r²SCAN+rVV10 predicts that triclinic C17H11Br2NO2 (P-1) has a volume of 10.7 Å³ per atom.